DFT results

We ran r2SCAN+rVV10 on K2Ba3Cu2Sb2S10 in C2/m and found that its volume is 25.0 Å³ per atom.
We ran r²SCAN on BaPd3Ga2 in P6/mmm and found that its bulk modulus is 102 GPa.
We ran r²SCAN on Pd6Cu5Zn in Cmmm and found that its shear modulus is 56.1 GPa, its Young's modulus is 152 GPa, its Poisson ratio is 0.35, its density is 10.6 g/cm³, its hydrostatic bulk modulus is 172 GPa and its universal anisotropy index is 3.4.
We ran r²SCAN on PuNiAsN in P4/nmm and found that its volume is 15.4 Å³ per atom.